Simulation summary

Q: What does rev-vdW-DF2//r²SCAN+rVV10 give for the reaction O-[C4H12NSi]* + MoCl5 → O-MoCl4* + [C4H12NSi]Cl at a full inhibitor layer of bis(dimethylamino)dimethylsilane (bound by SiMe2(NMe2)2 + H* → SiC4H12N* + C2H7N; 0.7 per nm²) on amorphous SiO2 with a methylated surface, used as a model of SiOCH, having 2.8 Si-CH3 and 1.4 OH per square nanometer (1.45 nm² cell) (remark: not checked against measurements; one patch of a glass that a learned potential made; the slab may have a lower form)?
A: The transition-state energy relative to the separated reactants is 2.01 eV, the energy change of reaction from isolated reactants to adsorbed products is -0.50 eV and the ΔE, separated reactants → separated products is 0.08 eV.

Q: What does optB88-vdW//r²SCAN+rVV10 give for the reaction [C5H14NSi]* + HfCl4 → Cl* + [C5H14NSi]HfCl3* at a full inhibitor layer of (dimethylamino)trimethylsilane (bound by SiMe3(NMe2) → SiC5H14N* + ½ H2; 1.9 per nm²) on bare Ru(0001) slab (1.57 nm² cell) (remark: not checked against measurements)?
A: The transition-state energy relative to the separated reactants is 0.61 eV, the activation barrier from the adsorbed state is 1.12 eV and the energy change of reaction from isolated reactants to adsorbed products is 0.04 eV.

Q: What does HSE06-D3(BJ)//r²SCAN+rVV10 give for the reaction Ru(PhEt)(Et-chd) → Ru(PhEt)* + Et-chd (Ru(PhEt)(Et-chd) = (1-ethyl-1,4-cyclohexadiene)(ethylbenzene)ruthenium) at a full inhibitor layer of acetylacetone (enol) (bound by Hacac + NH2* → C5H7O2* + NH3; 3.4 per nm²), less one molecule per cell, on amorphous Si3N4, surface groups: 4.3 NH2/nm² + 4.3 NH/nm² (1.16 nm² cell) (remark: not checked against measurements; from a constrained structure, not a true saddle; its edge-sharing tetrahedra may be unusually reactive; one patch of a glass that a learned potential made; the slab has a lower form)?
A: The transition-state energy relative to the separated reactants is 0.20 eV, the activation barrier from the adsorbed state is 1.04 eV and the ETS(inhibited) − ETS(uninhibited), each at its best site is -0.62 eV.